First-principles data

Compound, Symmetry, Method, Result
cubic Cs₂BeMoO₄, F4̄3m, r2SCAN, density 5.19 g/cm^3; E_compound − E_competing phases 295 meV per atom; cohesive energy Ec 4.72 eV atom⁻¹
rhombohedral AgGaAl₂, R3̄m, r2SCAN, density 5.80 g/cm^3; E_compound − E_competing phases 45 meV per atom; cohesive energy Ec 3.20 eV atom⁻¹; density of states at the Fermi level 0.30 per eV per atom